gaseous Hf(NH2)2⁺, doublet, cation of: diamidohafnium by ωB97X-D3(BJ) → center–ligand internuclear distance R(Hf–N) 1.955 angstrom, θ(N–Hf–N) 110 deg
the gas-phase reaction HfI4 + Si(NH2)4 → Hf(NHSi(NH2)3)I3 + HI, second reactant: a molecular model of an amino group; surface modeled: silicon nitride by ωB97X-D3(BJ) (remark: the new group bends back onto the metal, which a surface may not allow) → Hf-N bond length in the first product (bond formed by the reaction) 2.03 angstrom, first-product Mayer bond order for the newly created Hf–N bond 1.12, Hirshfeld stockholder charge on the first product's hafnium atom 0.49 e
the gas-phase reaction Hf(N(CH3)2)3Cp + HOSiH2OSiH2OH → Hf(OSiH2OSiH2OH)(N(CH3)2)2Cp + HN(CH3)2, second reactant: a molecular model of a pair of neighbouring silanols; surface modeled: silica by ωB97X-D3(BJ) → reacting Hf-N bond length in reactant 1 2.05 angstrom, Hf-N Mayer BO (reacting bond, reactant 1) 1.04, Hirshfeld stockholder charge of the first reactant's hafnium atom 0.63 e, r(H-O) for the reacting bond of reactant 2 0.97 angstrom, MBO of the reacting H–O bond in reactant 2 0.93
transition state of the gas-phase reaction Hf(N(CH3)2)4 + SiH3NHSiH3 → Hf(N(SiH3)2)(N(CH3)2)3 + HN(CH3)2, singlet path; second reactant: a molecular model of an imide bridge; surface modeled: silicon nitride by ωB97X-D3(BJ) → breaking Hf–N bond length 2.22 angstrom, Mayer bond order (MBO) of the Hf–N bond being broken 0.66, breaking H–N bond length 1.20 angstrom, Mayer bond order (MBO) of the H–N bond being broken 0.52, length of the forming Hf–N bond 2.41 angstrom, MBO(Hf···N) for the bond being formed 0.39
fourth transition state in the aqueous cleavage of the Hf-N bond of Hf(OH)3-NH2 (a cluster model of the oxidised surface of a nitride of Hf) by H2O2 (keeping its O-O bond), 3 further explicit waters, etchant at 1 mol/L, a path on which the metal first binds the new group; at this point: Hf-N breaks by B3LYP-D4/C-PCM → internuclear distance of the scissile Hf–N bond to the leaving group 3.161 angstrom, abs(ν_imag) 136 cm⁻¹
gaseous Hf(NMe2)(OMe)⁻, doublet, anion of: (dimethylamido)(methoxo)hafnium by ωB97X-D3(BJ) (remark: more diffuse functions might bind the anion more) → Hf–N distance 2.092 angstrom, Hf–O distance 1.967 angstrom, angle between the Hf–N and Hf–O bonds 142 deg
transition state of the gas-phase reaction Hf(N(CH3)2)3Cp + cyclo[NHSiH2NHSiH2] → Hf(cyclo[NSiH2NHSiH2])(N(CH3)2)2Cp + HN(CH3)2, singlet path; second reactant: a molecular model of a silazane ring of two Si; surface modeled: silicon nitride by ωB97X-D3(BJ) → breaking Hf–N bond length 2.26 angstrom, Mayer bond order (MBO) of the Hf–N bond being broken 0.61, breaking H–N bond length 1.19 angstrom, Mayer bond order (MBO) of the H–N bond being broken 0.51, length of the forming Hf–N bond 2.42 angstrom, MBO(Hf···N) for the bond being formed 0.47
transition state of the gas-phase reaction Hf(N(CH3)2)3Cp + HOSiH2OSiH2OH → Hf(OSiH2OSiH2OH)(N(CH3)2)2Cp + HN(CH3)2, singlet path; second reactant: a molecular model of a pair of neighbouring silanols; surface modeled: silica by ωB97X-D3(BJ) → breaking Hf–N bond length 2.14 angstrom, Mayer bond order (MBO) of the Hf–N bond being broken 0.81, breaking H–O bond length 1.02 angstrom, Mayer bond order (MBO) of the H–O bond being broken 0.75, length of the forming Hf–O bond 2.98 angstrom, MBO(Hf···O) for the bond being formed 0.23
gaseous Hf(NMe2)3(OPh) by PBE0-D3(BJ) → Hf-N bond length (central atom to ligand) 2.021 angstrom, Hf-O bond length (central atom to ligand) 1.966 angstrom, IAO atomic charge at the Hf centre 1.42 e, QTAIM atomic charge q(Hf) at the central atom 2.49 e
gas-phase reaction HfI4 + SiH3NHSiH3 → Hf(N(SiH3)2)I3 + HI, second reactant: a molecular model of an imide bridge; surface modeled: silicon nitride by ωB97X-D3(BJ) (remark: the new group bends back onto the metal, which a surface may not allow) → Hf-N bond length in the first product (bond formed by the reaction) 2.00 angstrom, first-product Mayer bond order for the newly created Hf–N bond 1.08, Hirshfeld stockholder charge on the first product's hafnium atom 0.49 e
first transition state in the aqueous cleavage of the Hf-N bond of Hf(OH)3-NHHf(OH)3 (a cluster model of the oxidised surface of a nitride of Hf) by H2O2 (keeping its O-O bond), 3 further explicit waters, etchant at 1 mol/L, a path on which the metal first binds the new group; at this point: Hf-O forms and H transfer by B3LYP-D4/C-PCM → internuclear distance of the scissile Hf–N bond to the leaving group 2.251 angstrom, abs(ν_imag) 120 cm⁻¹, length of the forming Hf–O bond 3.238 angstrom, bond angle between the attacking and departing groups 69 deg